Calculated properties

Task: estimate the LDA result for a (100)-oriented surface of NaLiZnO₂ (C2/m) (slab thickness = 15.8 Å).
Answer: calculated band gap 1.81 eV

Q: What does HSE give for a (100)-oriented surface of Zr₂PtGa₂ (P4/mbm) (slab thickness = 16.2 Å) (remark: doubtful: it includes the strain energy of another functional's geometry)?
A: The surface energy per unit area is 2.07 J/m^2.

Task: estimate the r²SCAN result for Sc_Li× in LiScTi₂O₆ (R3) (40-atom supercell).
Answer: average nearest-neighbor outward relaxation at the defect site -0.058 Å and maximum atomic displacement in the host lattice 0.108 Å

Q: What does HSE give for In_Mo in A15 Mo₃Si (1 out of 24)?
A: The electronic density of states near the Fermi level (within about 0.4 eV) is 0.404 states/eV per atom.

Task: estimate the SOGGA11 result for Hf substituting for Nb (site 1 of 4) in Ta2Nb7 (C2/m) (1 in 28) (remark: doubtful: it includes the strain energy of another functional's geometry).
Answer: substitution energy 0.24 eV

Task: estimate the HSE result for V_In× (site 7 of 7) in In₇AsSb₆ (R3m) (42-site supercell, all Δμ = 0 relative to the elemental phases) (remark: doubtful: it includes the strain energy of another functional's geometry).
Answer: E_form 3.41 eV

Task: estimate the GGA-PBEsol result for CdZn₄S₂Se₃ (Imm2).
Answer: bulk modulus K 67 GPa

Q: What does DD-r2SCANH give for V_Sc× in Sc₂SiO₅ (I4₁/amd) (32-atom supercell)?
A: The calculated largest Eg near the Fermi energy is 2.727 eV, the calculated gap between the highest occupied and lowest unoccupied levels is 0.000 eV, the total spin magnetic moment of the cell is 3 Bohr magnetons and the largest local spin magnetic moment μ_spin is 0.704 Bohr magnetons.

Q: What does HSEsol give for Mg₂CuAl (P6₃/mmc)?
A: The electronic density of states near the Fermi level (within about 0.2 eV) is 0.230 states/eV per atom.

Q: What does GGA-PBEsol give for a (100) film of RhCo₂Pt (thickness ≈ 7 Å, Al substituted for the outermost Co)?
A: The magnetic moment is 0.53 μ_B/atom.

Task: estimate the r²SCAN result for I_Se (next to 1 Pt and 2 Ti) in TiPtS₂Se₂ (Pm) (1 out of 8) (remark: doubtful: it includes the strain energy of another functional's geometry).
Answer: substitution energy 0.36 eV

Task: estimate the HSE result for Sc3P2 (Pnma).
Answer: electronic density of states near the Fermi level (within about 0.4 eV) 0.469 states/eV per atom

Task: estimate the HSE result for V_Mg× in MgPbSnS₃ (P3m1) (24-atom supercell).
Answer: average nearest-neighbor outward relaxation at the defect site 0.231 Å and maximum atomic displacement in the host lattice 0.315 Å

Q: What does r2SCAN-L give for MoSnS₄ (Pmmn) (remark: doubtful: it includes the strain energy of another functional's geometry)?
A: The E_form is -0.42 eV atom⁻¹.

Task: estimate the r2SCAN+rVV10 result for Cs2OsO2Cl4 (I4/mmm).
Answer: volume 27.4 Å³/atom

Q: What does r²SCAN give for V_Au× (next to 6 Ba and 1 Pd) in Ba₆PdAu₂Ag (R3) (30-atom supercell)?
A: The electronic density of states near the Fermi level (within about 0.4 eV) is 0.730 states/eV per atom.

Q: What does optPBE-vdW give for Cd_Zn in CuZnRhO₄ (Imma) (1 out of 4)?
A: The electronic density of states near the Fermi level (within about 0.4 eV) is 0.650 states/eV per atom.

Task: estimate the GGA-PBEsol result for Nb4Rh (R-3m) (remark: without LO-TO splitting).
Answer: top zone-centre optical mode 233 cm⁻¹

Task: estimate the PET-OMat-S (machine-learned potential) result for a (100)-oriented surface of NbFeNiGa (I4̄m2) (slab thickness = 7.7 Å).
Answer: surface energy per unit area 2.08 J/m^2

Q: What does HSE give for a (110)-oriented surface of NbWO₄ (I4₁md) (slab thickness = 9.8 Å) (remark: doubtful)?
A: The calculated band gap is 0.32 eV.

Q: What does r²SCAN give for Te_Pd× (site 3 of 5) in CrPd₁₄Te (P4/mmm) (32-atom supercell)?
A: The average nearest-neighbor outward relaxation at the defect site is 0.021 Å and the maximum atomic displacement in the host lattice is 0.041 Å.

Q: What does LDA give for a (112̄0)-oriented surface of MgVN₂ (R3̄m) (slab thickness = 7.2 Å)?
A: The calculated band gap is 0.00 eV.

Task: estimate the HSE result for Mg3Zn8Sn (P3m1).
Answer: electronic density of states near the Fermi level (within about 0.4 eV) 0.244 states/eV per atom

Q: What does r²SCAN give for a neutral Mg vacancy in MgHgSe2 (P21/m) (32-atom cell, from the pure elements)?
A: The E_form is 4.51 eV.

Task: estimate the GGA-PBEsol result for a sheet of YI₃.
Answer: conduction band minimum below the vacuum level 3.60 eV

Task: estimate the GGA-PBEsol result for a (111)-oriented surface of TiRh₃ (Pm3̄m) (slab thickness = 8.8 Å).
Answer: work function 4.84 eV

Task: estimate the HSE result for O substituting for N in Sc2TiSnN (P4/mmm) (1 in 6).
Answer: electronic density of states near the Fermi level (within about 0.4 eV) 0.641 states/eV per atom

Q: What does HISS give for a (100)-oriented surface of TaMoO₄ (Cmmm) (slab thickness = 3.5 Å) (remark: doubtful: it includes the strain energy of another functional's geometry)?
A: The surface energy per unit area is 0.82 J/m^2.

Q: What does GGA-PBEsol give for Ti_Mn in MnCo₂Ge (Fm3̄m) (1 out of 8)?
A: The electronic density of states near the Fermi level (within about 0.4 eV) is 0.394 states/eV per atom, the degree of spin polarisation around EF is 53.77 %, the total spin magnetic moment of the cell is 37 Bohr magnetons and the largest local spin magnetic moment μ_spin is 3.050 Bohr magnetons.

Q: What does MACE-MPA-0 (machine-learned potential) give for W_Ir in Cr₃Ir (Pm3̄n) (1 out of 8)?
A: The substitution energy is 1.16 eV.

Task: estimate the rev-vdW-DF2 result for a sheet of NbTeI3 (P2/c) (2 layers).
Answer: hole eff. mass (directional harmonic avg.) 1.000 m₀

Q: What does PET-OMat-S (machine-learned potential) give for MgLa3Al (Cmcm)?
A: The volume is 31.0 Å³/atom.